Simulation summary

When one impact of a neutral 50 eV Ar atom on fluorinated (1̄11) facet of m-HfO₂ carrying 18.3 F per nm² (incident along the normal, aimed at a point 0.1 Å from the middle of the widest gap between the top atoms, on a line that passes 1.73 Å from F 1.0 Å above the top and 1.85 Å from F 0.3 Å above the top, slab at 0 K, depths below the host's highest atom, negative above it) is calculated with r²SCAN molecular dynamics (remark: one trajectory, not a mean), the E_kin of the slab at 0.8 fs is 0.00 eV, the E_kin of the slab at 5 fs is 0.00 eV, the E_kin of the slab at 9.2 fs is 0.00 eV, the E_kin of the slab at 13.4 fs is 0.11 eV, the E_kin of the slab at 17.8 fs is 0.90 eV and the E_kin of the slab at 23.1 fs is 7.38 eV.
When MnP-type RhSb (relaxed using the r2SCAN functional, b the shortest axis and c the longest) is calculated with HSE06 + Boltzmann transport with a constant relaxation time (remark: the same calculation in r2SCAN missed its lab check on Hall coefficients for a constant mean free path; the mean Hall coefficient's sign depends on the scattering that is assumed), the ordinary R_H (B ∥ a, B → 0, 295 K) is 3.14 ×10⁻¹⁰ m³/C, the low-field ordinary Hall constant at 295 K for a field applied along the b direction (positive if hole-like) is -4.65 ×10⁻¹⁰ m³/C, the normal Hall coefficient at 295 K in a weak magnetic field parallel to c (negative for n-type conduction) is 6.04 ×10⁻¹⁰ m³/C and the ordinary Hall effect (OHE) coefficient averaged over orientations at 295 K (weak field, negative for electrons) is 1.51 ×10⁻¹⁰ m³/C.
We ran binary-encounter-Bethe (BEB) theory on Hartree-Fock orbitals with an ωB97M-V threshold on gaseous SiH2 (name: silylene) (remark: not checked against measurements) and found that its electron ionization (EI) cross-section peak energy is 52 eV.
We ran r²SCAN on the point defect V_O in cubic yttria (spin magnetic moments of 1 and 0 μB in charge states +1 and 0, respectively) (remark: such energies were too low in their lab check) and found that its classical (Franck-Condon) emission energy for radiative electron capture at charge +1 is 0.50 eV and its vertical absorption energy for exciting an electron from the defect at charge 0 to the conduction band is 1.93 eV.
When aluminum-doped HfO₂ in the polar Pca2_1 phase, Al on 6.25% of cation sites with compensating V_O on 1.56% of O sites ((001) film, -3% biaxial strain, Hf₃₀Al₂O₆₃ SQS cell, homogeneous polarization switching with polar and spacer layers interchanged) is calculated with r²SCAN (remark: the same calculation in r2SCAN+rVV10 missed its lab check; real films switch at far lower fields), the forward intrinsic coercive field (maximum-slope estimate from the switching path) is 13.1 MV/cm and the intrinsic coercive field for backward switching, from the steepest slope of the energy path is 10.0 MV/cm.
When the aqueous conversion of [TiO(C6H4O2)(OH)2]²⁻ (distorted square pyramidal, singlet, ligand bound by 2 phenolic O) to [Ti(C6H4O2)(OH)4]²⁻ (octahedral, singlet, ligand bound by 2 phenolic O) (balanced by liquid water; ligand, in any protonation state: catecholate) is calculated with ωB97M-V/SMD//B3LYP-D4 with no outer waters (remark: not checked against measurements), the standard Gibbs energy change (ΔG°, 25 °C) is 12.3 kJ/mol.
We ran transition-state theory on ωB97M-V//r²SCAN+rVV10 on the reaction C6H4N3* + H* → benzotriazole at a full inhibitor layer of benzotriazole (bound by benzotriazole + OH* → C6H4N3* + H2O; 3.6 per nm²) on a-Al₂O₃ with an OH site density of 7.2 sites/nm² (1.11 nm² of surface per supercell) (remark: r2SCAN+rVV10 missed its lab check on layers' densities and losses; one patch of a glass that a learned potential made; other bonds change too; the slab has a lower form) and found that its common logarithm of the forward-reaction rate coefficient in s⁻¹ at 250 °C is 12.5, its log10 k_r (reverse reaction, k_r in s⁻¹) at 250 °C is 10.6, its E_a,des of the gaseous product at 250 °C (Arrhenius) is 1.67 eV and its log10 of the desorption rate constant of the gaseous product in s⁻¹ at 250 °C is 1.6.
We ran HSE on the point defect Irᵢ in beta-silicon nitride (energetically preferred configuration in each charge state) (remark: the supercell may bias an open shell's anisotropy; not checked against measurements) and found that its lowest principal value of the force dipole tensor at defect charge q = 0 (positive when it dilates the crystal) is 4.3 eV, its intermediate principal elastic dipole component, charge 0 (sign convention: positive = expansive) is 6.5 eV and its maximum eigenvalue of the elastic dipole tensor P_ij for q = 0 (positive = expansive) is 10.6 eV.
When free-standing monolayer phosphorene with an H adatom is calculated with HSE (remark: not checked against measurements), the binding energy of the free neutral atom to the sheet (positive if bound) is 1.21 eV.
When the Ga_Hf-V_O complex in HZO (HfZrO₄) (Pc, monoclinic) (polar orthorhombic, layer-by-layer Hf/Zr ordering on (001), defect charge +1, O site (nearest neighbors: 2 Hf at 2.04–2.14 Å, 1 Zr at 2.17 Å)) is calculated with r²SCAN (remark: such values missed their lab check, which had only other elements), the ΔE_B(Zr 3d) w.r.t. perfect bulk (initial-state approx., 1 atom, 2.9 Å from defect center) is 0.21 eV, the zirconium 3d initial-state core-level shift (CLS) in binding energy with respect to the pristine crystal, for the one atom with the lower value among 2 inequivalent types 3.7 Å from the center of the defect is 0.31 eV and the initial-state ΔE_B(Zr 3d) w.r.t. perfect crystal (one atom at r = 3.7 Å from defect center, higher-valued of 2 site types at this r) is 0.37 eV.
We ran r²SCAN on Al on Ge's site in zinc-blende GeSi (F-43m) (ordered model, charge -1) and found that its direction-independent on-site spring constant k of aluminum is 11.7 eV/Å².
When bis(dimethylamino)dimethylsilane adsorbed on amorphous MoO₃ with 4.1 OH/nm² (model of the native oxide on Mo) (1.46 nm² of surface per supercell) is calculated with r²SCAN+rVV10 (remark: not checked against measurements; an electron probably moves on adsorption; one patch of a glass that a learned potential made; the adsorbed molecule is an ion), the molecular adsorption energy (negative if bound) is -1.08 eV.